Simulation summary

Crystal, System, Theory, Remark, Activation barrier from the adsorbed reactant [eV]
reaction Ru(Me-amd)2(CO)2* → Ru(CH3NC(CH3)NCH2)(Me-amd)(CO)2* + H* on Ru(0001) precovered with 10.1 H per nm², "1.59 nm² cell, Me-amd: N,N'-dimethylacetamidinate", r2SCAN+rVV10//rev-vdW-DF2, the same calculation in rev-vdW-DF2 missed its lab check on clean surfaces' barriers; the search may have missed a lower arrangement of the layer, 0.88
bond scission of adsorbed CH3CH2C(O)CHCHCCHCH that gives CH3CH2C(O)CCHCCHCH* and H* on molybdenum (110), -, r2SCAN+rVV10//rev-vdW-DF2, the same calculation in rev-vdW-DF2 missed its lab check, 0.36